First-principles data

scalar-relativistic LDA gives an isolated system of one neutral sodium atom and one neutral indium atom (lowest potential curve found, separated-atom asymptote set to zero) (remark: not checked against measurements) an interatomic potential at 1.1 Å of 59.85 eV, an interatomic potential at 1.2 Å of 38.47 eV, an interatomic potential at 1.3 Å of 25.22 eV, an interatomic potential at 1.4 Å of 16.89 eV, an interatomic potential at 1.5 Å of 11.54 eV and an interatomic potential at 1.6 Å of 8.007 eV.
ωB97M-V//ωB97X-D3(BJ) gives the splitting of a free, rearranged MoHCl⁺ ion into neutral MoCl and a singly charged hydrogen cation (remark: not checked against measurements) a ΔE_diss(0 K) of 7.87 eV.
LC-ωPBE-D3(BJ)/SMD//B3LYP-D4 predicts that the scission of the Si-N bond of Si(NH₂)₂F-NHSiH₃ (a Si3N4 model cluster) by HF₂⁻ in aqueous solution (no further explicit waters, etchant at 1 mol/L, associative path) (remark: this method missed its lab check; with so few waters the separated reactants lie too high, so the etchant seems too reactive) has a Gibbs free energy of association of the separated reactants into the reactant complex at 25 °C of 17.6 kJ/mol, a G(TS1) − G(separated reactants) for Si–F formation at 25 °C of 41.2 kJ/mol, a free-energy difference at 25 °C (first intermediate, an adduct, minus separated reactants) of 13.9 kJ/mol, a relative free energy of the second transition structure (H transfer) at 25 °C, with the sum of the isolated reactants set to zero of 48.1 kJ/mol, a ΔG(IM2) relative to isolated reactants (adduct, T = 25 °C) of 19.4 kJ/mol and a ΔG(TS3, Si–N cleavage) vs. separated reactants at 25 °C of 41.3 kJ/mol.
optB88-vdW//rev-vdW-DF2 predicts that the reaction Al(EtCp)I2* → AlI2* + (EtCp)* on Al/Co-terminated CoAl(110) (remark: the same calculation in rev-vdW-DF2 missed its lab check; a bond is so stretched that an adsorbate may be little more than its pieces; the program warned about an electronic state; the barrier may be far too high, as the path may not begin at the reactant's lowest pose) has a forward activation barrier from the adsorbed reactant of 1.38 eV.